DFT results

Calculations on a (100) film of intermetallic AgCuAl (with a thickness of about 8 Å) with GGA-PBE yield a WF of 4.10 eV.